According to rev-vdW-DF2, CHNH(a) → HCN(a) + H(a) on HfN(100)-Hf/N (remark: the program warned about an electronic state) has a N-H distance in the transition state (breaking bond) of 1.38 Å, a magnitude of the transition state's imaginary frequency (rigid slab) of 1083 cm-1, a net Bader charge on the adsorbate in the transition state of -1.30 e and a zero-point correction to the forward barrier of -0.18 eV.
According to DFT (LDA), RP Ba$_3$Zr$_2$O$_7$ (stress-free, space group Cmcm, the ideal Ruddlesden-Popper cell's axes a ≤ b) (remark: the same calculation in r2SCAN+rVV10 missed its lab check; functionals give different space groups) has a soft-mode frequency along a of 99 cm-1, a soft-mode frequency along b of 99 cm-1, a soft-mode frequency along c of 145 cm-1, a soft-mode share of the ionic permittivity along a of 0.40, a soft-mode share of the ionic permittivity along b of 0.40 and a soft-mode share of the ionic permittivity along c of 0.40.
According to DD-PBE0 on HSE06 geometries, C on O's site next to interstitial Cu in α-quartz SiO2 [P3221] (charge 0, spin 1/2, about C1 symmetry, nucleus: O with 2 Si at 1.61 Å, 3.36 Å from the atom with the most spin) has an isotropic ¹⁷O hyperfine coupling a of -4.30 MHz, an axial ¹⁷O hyperfine coupling b (A∥ = a + 2b) of -0.95 MHz, a quadrupole coupling eQVzz/h of ¹⁷O of -5.64 MHz and a net spin on the atom (in its Voronoi cell) of 0.010 electrons.
According to ωB97M-V//ωB97X-D3(BJ), the O⁻ + MnBr⁺ ion-pair channel of gas-phase MnOBr under electron impact (remark: not checked against measurements; spin-contaminated) has a thermochemical threshold energy at 0 K of 10.23 eV.
According to DFT-HSE06, a Ga dangling bond with two As and one O back-bond near the Al$_2$O$_3$/Ga-terminated GaAs(001) interface (0.8 Å into the GaAs from interface 1, the upper cation-terminated (001) face of GaAs against Al2O3, total charge 0, reaction: Ga• + H2O → Ga-OH + H) (remark: one path at one site in one model; the released atom ends up bonded, not free; an end point may not be fully relaxed; more than one step, with one saddle converged; not checked against measurements) has an energy of the transition state relative to the neutral dangling bond alone and H2O in the gas of 0.58 eV.
At the HSE06 (relaxed in HSE06) + transition-state theory with r2SCAN prefactors level, interstitial H in amorphous In-Ga-Zn oxide (In:Ga:Zn = 2:1:2) (161-atom sample no. 5) (remark: a learned potential made the glass; the activation energy is too high, to judge by measurements) shows an activation energy of the defect's diffusivity (charge +1, 100 to 400 °C) of 1.38 eV and a log10 of the diffusivity's Arrhenius prefactor in cm²/s (charge +1, 100 to 400 °C) of -1.3.
At the ωB97M-V/SMD//B3LYP-D4 level, the third transition state for Si–N bond cleavage by aqueous HF in the silicon nitride cluster model Si(NH$_2$)$_3$-NHSiH$_3$ (3 further explicit waters, etchant at 1 mol/L, associative path; at this point: H transfer) shows a Si-N Wiberg bond order (bond to the leaving group) of 0.41, an intrinsic atomic orbital charge on the central Si of 1.77 e and an intrinsic atomic orbital charge on the leaving N of -0.95 e.
According to r2SCAN+rVV10, Pd_4 on hydroxylated α-Al$_2$O$_3$(0001) (15.3 bridging OH nm⁻²) (lowest in energy among the heaped or upright isomers) has a shortest Pd-Pd distance within the cluster of 2.51 Å, a shortest distance to a surface H atom of 2.05 Å, a net Bader charge on the cluster of 0.01 e, a net Hirshfeld spin moment on the cluster of 2.0 μB and an adhesion energy against the free cluster frozen in this shape (positive if bound) of 2.31 eV.
According to DFT-PBEsol, wz-Al$_{0.67}$Sc$_{0.33}$N with a cation-site Ga concentration of 50% (no applied stress, one SQS realization with cell contents Ga$_{24}$Sc$_{16}$Al$_8$N$_{48}$) has a static permittivity perpendicular to c (at fixed strain) of 10.93 and a static permittivity along c (at fixed strain) of 13.74.
According to DFT (LDA), cation–anion codoped Pca2₁ ZrO$_2$ (Al on 6.25% of cation sites, F on 3.12% of anion sites) (mechanically free, single SQS configuration Zr$_{30}$Al$_2$O$_{62}$F$_2$, uniform polarization flip, spacer layers turn polar and polar layers turn into spacers) (remark: the same calculation in r2SCAN+rVV10 missed its lab check; real films switch at far lower fields) has an intrinsic coercive field from the path's steepest slope (forward) of 8.3 MV/cm and an intrinsic coercive field from the path's steepest slope (backward) of 4.2 MV/cm.
At the RPBE level, a single Ru atom adsorbed on a pseudomorphic Co single layer on Ru(0001) (remark: not checked against measurements; the adatom is metastable, as it's lower once it enters or rearranges the surface; it's partly embedded in the top layer; the program warned about an electronic state; functionals disagree on its spin; the added element's arrangement is assumed) shows a hopping diffusion barrier in the easiest direction of 0.109 eV.
At the DFT-HSE06 level, Os on Ga's site in InGaZnO4 [P2/m] (Ga and Zn ordered in rows, charge +2, spin 1/2, about Cs symmetry, nucleus: In with 6 O at 2.13 to 2.26 Å, 3.68 Å from the atom with the most spin, mean of 2 alike) (remark: the isotropic part lacks core polarization) shows an isotropic ¹¹⁵In hyperfine coupling a of 16.9 MHz and an axial ¹¹⁵In hyperfine coupling b (A∥ = a + 2b) of 2.77 MHz.